According to DFT (r2SCAN), Cd2 Se1 Te4 Zn3 (R3m, #160) (pressure: 1 GPa) has a calculated electronic band gap of 1.05 eV. According to DFT-PBE, Au2 Mn1 (I4/mmm, #139) (-1.5% biaxial strain parallel to (001)) has a calculated electronic band gap of 0.00 eV. At the WC level, ordered Ge₀.₇₅Si₀.₂₅O₂ (C2/m, #12) (uniaxial strain ε = +1% along [001]) shows a calculated electronic band gap of 2.29 eV. According to rSCAN, Ba1 Cu1 O3 Sr1 (C2/m, #12) (ordered, space group C2/m, 44% unlike pairs) (remark: doubtful: the gap is so narrow that the bands may be crossed or inverted) has a calculated electronic band gap of 0.08 eV. At the DFT-PBEsol level, Ge2 Mo1 Si2 Ti1 (C2, #5) shows a calculated electronic band gap of 0.00 eV. At the DFT-PBEsol level, Ru5Pt (Pmmn) (+0.75% biaxial strain in the (001) plane) shows a calculated electronic band gap of 0.00 eV. At the r2SCAN+D4 level, As1 F5 (I4/m, #87) (-0.8% biaxial strain parallel to (001)) shows a calculated electronic band gap of 5.12 eV. According to PBE0, Ga3 P1 Sb2 (Imm2, #44) has a calculated electronic band gap of 1.67 eV.